We ran rev-vdW-DF2//r2SCAN+rVV10 on the etch step *Al + *NH2 + HCl(g) → *Al-Cl + NH3(g) (HCl turning NH2 into NH3) on AlN(0001) face with θ_NH<sub>2</sub> = 3/4 and θ_NH<sub>3</sub> = 1/4 on the topmost Al sites (1.00 nm² cell) (remark: not checked against measurements; a higher saddle may lie on the way; a lower path may exist; the polar slab has an unscreened field; the saddle covers only a later part of the step; the saddle covers only part of the step; the saddle may be that of another motion) and found that its ΔE‡_rev (adsorbed products → TS) is 1.30 eV.
When oxygen vacancy near the a-SiO<sub>2</sub>/a-InGaZnO<sub>4</sub> interface (1.3 Å into the amorphous InGaZnO4 from interface 1, total charge +1, reaction: H in the O vacancy → the vacancy + H on a nearby anion) is calculated with DFT-r2SCAN (remark: one path at one site in one model; the products have a lower arrangement; not checked against measurements), the reverse activation energy is 0.51 eV and the energy change of the reaction (products minus reactants) is 0.89 eV.
We ran RPBE on oxygen vacancy near the a-HfO<sub>2</sub>/a-InGaZn<sub>4</sub>O<sub>7</sub> interface (1.8 Å into the amorphous HfO2 from interface 1, total charge 0, reaction: the O vacancy + H2 → 2 H on its cations) (remark: one path at one site in one model; may include a change elsewhere in the stack; not checked against measurements) and found that its reverse activation energy is 1.29 eV.
We ran HSE06-D3(BJ)//r2SCAN+rVV10 with a ωB97M-V cluster correction on the etch step (*N)2(*NH)SiBr + H2O(g) → (*N)2SiBr(OH)···*NH2 (H2O adding across the Si-N back bond (to *NH)) on NH<sub>2</sub>/NH-terminated β-Si<sub>3</sub>N<sub>4</sub>(0001) (6.0 NH<sub>2</sub>/nm², 6.0 NH/nm²) (1.50 nm² cell) (remark: r2SCAN+rVV10 missed its lab check on barriers; a lower path may exist; other bonds change too; the product isn't quite the equation's) and found that its reverse activation energy is 2.79 eV.
When oxygen vacancy near the a-HfO<sub>2</sub>/a-In<sub>3</sub>GaZn<sub>2</sub>O<sub>8</sub> interface (1.4 Å into the amorphous HfO2 from interface 2, total charge 0, reaction: the O vacancy + H2 → 2 H on its cations) is calculated with RPBE (remark: one path at one site in one model; the H2 is bound to the site; not checked against measurements), the reverse activation energy is 1.10 eV.
When the reaction O-H* + MoO2Cl2 → O-MoO2Cl* + HCl (first ligand exchange) on amorphous HfO2 with 6.7 OH per nm² (1.19 nm² cell) is calculated with ωB97M-V//r2SCAN+rVV10 (remark: r2SCAN+rVV10 missed its lab check on barriers; one patch of a glass that a learned potential made; other bonds change too; the saddle may be that of another motion), the ΔE‡_rev (adsorbed products) is 0.24 eV and the overall energy barrier including desorption (largest rise from any state to a later one) is 1.32 eV.
We ran HISS on oxygen vacancy near the a-HfO<sub>2</sub>/a-Al<sub>2</sub>O<sub>3</sub> interface (0.9 Å into the amorphous Al2O3 from interface 1, total charge +2, reaction: H in the O vacancy + H on a nearby anion → the vacancy + H2) (remark: one path at one site in one model; not checked against measurements) and found that its reverse activation energy is 2.25 eV.
We ran HISS on oxygen vacancy near the a-HfO<sub>2</sub>/a-In<sub>2</sub>O<sub>3</sub> interface (2.0 Å into the amorphous HfO2 from interface 1, total charge +1, reaction: H in the O vacancy → the vacancy + H on a nearby anion) (remark: one path at one site in one model; the products have a lower arrangement; not checked against measurements) and found that its reverse activation energy is 1.14 eV and its energy change of the reaction (products minus reactants) is 0.60 eV.
When the reaction SiH2CH3* + H* → SiH2* + CH4(g) (elimination from an adsorbed fragment; the group's CH3 leaves with the other site's H) at two neighbouring atoms of a step's edge (Si-SiH2CH3 and Si-H) on otherwise H-saturated Si(001)(2×1) containing SB steps without rebonding (4.73 nm² cell) is calculated with RPBE//r2SCAN+rVV10 (remark: not checked against measurements; the path's product lies well above the lowest), the ΔE‡_rev (adsorbed products) is 1.07 eV.
We ran ωB97M-V//r2SCAN+rVV10 on the reaction O-GaMe2* → O-Ga(CH2)* + CH4 (hydrogen transfer between ligands; following O-H* + GaMe3 → O-GaMe2* + CH4; the grafted Ga is bonded to one O and one OH of the surface) on hydroxylated α-cristobalite SiO<sub>2</sub>(101) with 4.9 single silanols per nm² (1.63 nm² cell) (remark: not checked against measurements; a lower path may exist; other bonds change too) and found that its ΔE‡_rev (adsorbed products) is 4.42 eV.
We ran HISS on a vacant oxygen site near the boundary between amorphous Al<sub>2</sub>O<sub>3</sub> and the (-201) face of β-phase Ga<sub>2</sub>O<sub>3</sub> (1.1 Å into the β-Ga2O3 from interface 1, total charge +2, reaction: H in the O vacancy + H on a nearby anion → the vacancy + H2) (remark: one path at one site in one model; not checked against measurements) and found that its reverse activation energy is 0.28 eV.
We ran DFT-r2SCAN on an O vacancy near the interface of amorphous Al2O3 on amorphous InGa3Zn2O8 (2.3 Å into the amorphous InGa3Zn2O8 from interface 2, total charge +1, reaction: H in the O vacancy → the vacancy + H on a nearby anion) (remark: one path at one site in one model; the products have a lower arrangement; not checked against measurements) and found that its reverse activation energy is 0.74 eV and its energy change of the reaction (products minus reactants) is 0.49 eV.
We ran RPBE on the •Si≡Si3 defect near the HfO<sub>2</sub>/Si(001) interface (0.7 Å into the Si from interface 2, the lower (001) face of Si against HfO2, total charge 0, reaction: Si• + HCl → Si-Cl + H) (remark: one path at one site in one model; the released atom ends up bonded, not free; the products have a lower arrangement; not checked against measurements) and found that its reverse activation energy is 1.12 eV and its energy change of the reaction (products minus reactants) is -1.12 eV.
When the etch step CCl4(g) → CCl3 (on 1 Ru) + Cl (on 1 Ru), where the CCl3 is held only through its Cl, with no bond from its C to the surface (CCl4 breaking its C-Cl bond) on bare RuAl(110) (1.00 nm² cell) is calculated with rev-vdW-DF2//r2SCAN+rVV10 (remark: not checked against measurements; a far lower form of the product probably exists; its electronic state is in doubt; r2SCAN+rVV10's magnetism here may be an artefact; the product is barely a minimum), the reverse activation energy is -0.10 eV.
When the etch step *OH + *OH → *O + H2O(g) (H2O forming from OH and a neighbouring OH; once the site has reacted with 2 HBr) on clean (0001) face of α-phase Al<sub>2</sub>O<sub>3</sub> (1.37 nm² cell) is calculated with r2SCAN+rVV10 (remark: not checked against measurements; the initial surface may have a lower form; the product is barely a minimum), the ΔE‡_rev (adsorbed products → TS) is 0.03 eV.
We ran DFT-HSE06 on an interfacial Si dangling bond (O₂Si back-bonds) at the Si(110)/SiO<sub>2</sub> interface (1.4 Å into the amorphous SiO2 from interface 1, total charge 0, reaction: Si-H + HF → Si-F + H2) (remark: one path at one site in one model; the products have a lower arrangement; not checked against measurements) and found that its reverse activation energy is 2.06 eV and its energy change of the reaction (products minus reactants) is -0.50 eV.
We ran RPBE//r2SCAN+rVV10 on the etch step (*Ge)(*Si)SiCl2 + HCl(g) → (*Si)SiCl3 + *GeH (HCl breaking the Si-Ge back bond; once the site has reacted with 1 Cl2) on Cl-terminated Si<sub>0.5</sub>Ge<sub>0.5</sub>(100)-(2×1) surface with one Cl per dimer atom (1.22 nm² cell) (remark: r2SCAN+rVV10 missed its lab check on barriers; a lower path may exist; includes the strain of a crowded layer; one random arrangement of the alloy; other bonds change too) and found that its reverse activation energy is 1.23 eV.
When the oxygen monovacancy in the near-interface region of HfO<sub>2</sub>/SiO<sub>2</sub> on (001) Si<sub>0.75</sub>Ge<sub>0.25</sub> under Si-matched in-plane strain (0.7 Å into the amorphous SiO2 from interface 1, the upper (001) face of Si0.75Ge0.25 against SiO2, total charge +1, reaction: among the atoms of Si-H-Si, a step that breaks Si-H and forms Si-Si and O-H) is calculated with DFT-HSE06 (remark: one path at one site in one model; a more direct path may be much lower; the products have a lower arrangement; not checked against measurements), the reverse activation energy is 1.41 eV.
When oxygen atom at a regular site near the amorphous Al<sub>2</sub>O<sub>3</sub>/amorphous InGaZn<sub>4</sub>O<sub>7</sub> interface (1.3 Å into the amorphous Al2O3 from interface 2, total charge +1, reaction: O-H → H on another O, sought towards the channel's middle) is calculated with HISS (remark: one path at one site in one model; the products have a lower arrangement; not checked against measurements), the reverse activation energy is 0.39 eV.
When a regular Ga-O bond near the interface of amorphous HfO2 on amorphous InGa3Zn2O8 (2.2 Å into the amorphous InGa3Zn2O8 from interface 1, total charge 0, reaction: Ga-O + NH3 → Ga-NH2 + H-O) is calculated with DFT-HSE06 (remark: one path at one site in one model; an end point may not be fully relaxed; the end is hardly a minimum; more than one step, with one saddle converged; the products have a lower arrangement; not checked against measurements), the reverse activation energy is 0.01 eV.
We ran HISS on a Si DB (SiO2≡Si•) near the SiO<sub>2</sub>/strained Si<sub>0.75</sub>Ge<sub>0.25</sub>(110) interface (Si<sub>0.75</sub>Ge<sub>0.25</sub> lattice-matched to Si) (1.4 Å into the amorphous SiO2 from interface 1, total charge 0, reaction: Si-H + HF → Si-F + H2) (remark: one path at one site in one model; the products have a lower arrangement; not checked against measurements) and found that its reverse activation energy is 2.25 eV and its energy change of the reaction (products minus reactants) is -0.60 eV.
We ran HISS on an N vacancy near the interface of Si<sub>3</sub>N<sub>4</sub> on the polar faces of Al<sub>0.25</sub>Ga<sub>0.75</sub>N (1.4 Å into the Al0.25Ga0.75N from interface 1, the metal face, (0001), of Al0.25Ga0.75N against Si3N4, total charge +2, reaction: H in the N vacancy → the vacancy + H on a nearby anion) (remark: one path at one site in one model; the products have a lower arrangement; not checked against measurements) and found that its reverse activation energy is 1.39 eV and its energy change of the reaction (products minus reactants) is 1.22 eV.
When the reaction SiCl3CH3(g) → SiCl2CH3* + Cl* (dissociative adsorption) at two neighbouring atoms of a step's edge (bare Si and bare Si) on otherwise H-covered 4H-SiC(000-1) with bilayer steps (2.62 nm² cell) is calculated with rev-vdW-DF2//r2SCAN+rVV10 (remark: r2SCAN+rVV10 missed its lab check on barriers; a barrierless path may exist; a higher saddle may lie on the way; a spin crossing wasn't calculated), the reverse activation energy is 2.63 eV.
We ran r2SCAN+rVV10 on a Si dangling bond backed by two C and one N near the nitrided SiO₂/4H-SiC(112̄0) interface (0.6 Å into the 4H-SiC from interface 2, total charge 0, reaction: Si• + H2O → Si-OH + H) (remark: one path at one site in one model; the bonds that change differ from those named; an end point may not be fully relaxed; not checked against measurements) and found that its reverse activation energy is 0.79 eV.